Computed values

When BaSiTe3 in C2/m is calculated with DFT-PBEsol (remark: doubtful), the ε_s is 18.3.